{"formula": "(101) surface of α-cristobalite SiO₂ with 4.9 Q³ silanols/nm²", "case": "band of the antisymmetric C-H stretch of CH3 bonded to N (the lower in wavenumber of 2 such; 7 modes per cell) at the reacting site after the step Mg-O-H* + Hf(NMe2)4 → Mg-O-Hf(NMe2)3* + HNMe2 (earlier: MgCp2 binds at O-H and loses Cp as CpH, then H2O replaces the grafted group's Cp with OH, releasing CpH), 1.6 nm² surface cell", "xc": "rev-vdW-DF2", "remark": "such values missed their lab check in r2SCAN+rVV10; the product may have lower forms", "intensity-weighted band center in the harmonic approximation [cm-1]": 2901}
{"formula": "Si(110) surface with all other sites capped by H", "case": "band of the bend of SiH bonded to three Si (8 modes per cell) beside the reacting site before the step SiCl4(g) → SiCl3* + Cl* (at two bonded surface atoms (bare Si and bare Si)), 1.3 nm² surface cell", "xc": "rev-vdW-DF2", "intensity-weighted band center in the harmonic approximation [cm-1]": 603}
{"formula": "hydroxylated α-Al₂O₃(0001) surface with 15.3 bridging OH groups per nm²", "case": "band of the rock of CH3 bonded to Al (mixed with the antisymmetric Al-O stretch of O bonded to three Al; bend of OH bonded to two Al; the highest in wavenumber of 3 such; one mode per cell) at the reacting site after the step O-SiMe3* + Al2Me6 → O-Al2Me5* + SiMe4 (earlier: SiMe3(NMe2) binds at O-H and loses NMe2 as HNMe2), 1.4 nm² surface cell", "xc": "PBEsol", "remark": "such values missed their lab check in r2SCAN+rVV10; the product may have lower forms", "harmonic frequency [cm-1]": 794}
{"formula": "amorphous InGaZnO4 with 6.9 OH per nm²", "case": "band of the bend of OH bonded to Ga and Hf (the lower in wavenumber of 2 such; one mode per cell) at the reacting site after the step O-HfCl3* + H2O → O-HfCl2(OH)* + HCl (earlier: HfCl4 binds at O-H and loses Cl as HCl), 1.2 nm² cell", "xc": "PBEsol", "remark": "such values missed their lab check in r2SCAN+rVV10; one small patch, and a learned potential made the glass; other bonds also changed, which the equation doesn't show; the product may have lower forms", "harmonic frequency [cm-1]": 739}
{"formula": "hydroxylated monoclinic HfO₂(-111) with terminal and bridging OH densities of 2.3 and 2.3 nm⁻² respectively", "case": "band of the bend of OH bonded to two Hf (the 4th highest in wavenumber of 4 such; one mode per cell) at the reacting site after the step O-H* + RuCp2 → O-Ru(C5H5)* + CpH, 1.3 nm² surface cell", "xc": "PBEsol", "remark": "such values missed their lab check in r2SCAN+rVV10; the product may have lower forms", "harmonic frequency [cm-1]": 712}
{"formula": "H/Ge(100)-(2×1) at 1 ML coverage (one H on each dimerized Ge)", "case": "band of the Ge-N stretch of N bonded to two C and Ge (mixed with the skeletal bend at N bonded to two C and Ge; the higher in wavenumber of 2 such; one mode per cell) at the reacting site after the step Ge-H* + Hf(NEtMe)4 → Ge-NEtMe* + HfH(NEtMe)3, 1.3 nm² surface cell", "xc": "rev-vdW-DF2", "remark": "the product may have lower forms", "harmonic frequency [cm-1]": 591}
{"formula": "β-Si₃N₄(0001) with 6.0 NH₂/nm² and 6.0 NH/nm²", "case": "band of the symmetric C-H stretch of CH2 bonded to C and Ru (2 modes per cell) at the reacting site after the step Ru(dmbd)(CO)3 → Ru(dmbd)(CO)2* + CO (dmbd = 2,3-dimethylbutadiene), 1.5 nm² surface cell", "xc": "rev-vdW-DF2", "remark": "such values missed their lab check in r2SCAN+rVV10; the product may have lower forms", "intensity-weighted band center in the harmonic approximation [cm-1]": 3002}